1. rutile SnO2 [P42/mnm, #136], defect pair of niobium replacing tin and gallium replacing tin, charge +1, spin 1/2, about Cs symmetry, nucleus: Sn with 6 O at 2.06 to 2.07 Å, 4.67 Å from the atom with the most spin: DD-PBE0 on HSE06 geometries (remark: the isotropic part lacks core polarization) Fermi contact term of the ¹¹⁹Sn hyperfine interaction 12.9 MHz, A_dip(¹¹⁹Sn) (A∥ = A_iso + 2A_dip) 0.37 MHz